With r2SCAN meta-GGA, we obtain for Mg4SeTe3 (I-42m) (-1.6% biaxial strain in the (001) plane) a strain normal to the (001) plane of 2.088 %. Calculations on PbSnTeSe (P21/m) (+3.6% shear strain between [100] and [010]) with HSE06 hybrid DFT yield a theoretical smallest direct gap of 0.514 eV.